Calculated properties

Compound & Case & Theory & Result \\
\hline
Mg-W codoped zincblende GaN with 25% and 8.33% of the cations replaced, respectively & unstressed, disorder represented by a single Ga$_{32}$Mg$_{12}$W$_4$N$_{48}$ quasirandom cell & r2SCAN+rVV10 & effective coordination number around Ga 3.8; average bond length of Ga 1.947 Å; effective coordination number around Mg 3.8; average bond length of Mg 2.047 Å; effective coordination number around W 4.0; average bond length of W 1.871 Å \\
polar orthorhombic (Pca21) ZrO2 with Ga on 6.25% of the cation sites and compensating vacancies on 1.56% of the O sites & clamped to the polar phase's (001) plane at 0% biaxial strain, in its own lowest orientation, one quasi-random Zr30Ga2O63 cell & r2SCAN+rVV10 & effective coordination number around Ga 4.9; average bond length of Ga 1.959 Å; effective coordination number around Zr 6.6; average bond length of Zr 2.139 Å; effective coordination number around O 3.3; average bond length of O 2.127 Å \\